Simulation summary

- cassiterite (SnO₂), Ga_Sn, charge 0, spin 1/2, about C2v symmetry, nucleus: Sn with 6 O at 2.02 to 2.19 Å, 2.19 Å from the atom with the most spin, mean of 2 alike: HSE (remark: the isotropic part lacks core polarization) principal ¹¹⁹Sn hyperfine value (smallest in size) 111 MHz, principal ¹¹⁹Sn hyperfine value (middle in size) 116 MHz, principal ¹¹⁹Sn hyperfine value (largest in size) 133 MHz
- alpha-quartz SiO₂ (P3₂21), Sn_Si–Oᵢ complex, charge +1, spin 1/2, about C1 symmetry, nucleus: Sn with 5 O at 1.88 to 2.24 Å, part of the defect, 2.2 Å from the atom with the most spin: HSE (remark: the isotropic part lacks core polarization) principal ¹¹⁹Sn hyperfine value (smallest in size) 50.6 MHz, principal ¹¹⁹Sn hyperfine value (middle in size) 53.8 MHz, principal ¹¹⁹Sn hyperfine value (largest in size) 59.8 MHz